First-principles data

We ran MACE-MPA-0 (machine-learned potential) on NaKO (R3m) (remark: without LO-TO splitting) and found that its highest phonon wavenumber at q = 0 (without LO–TO splitting) is 270 cm-1.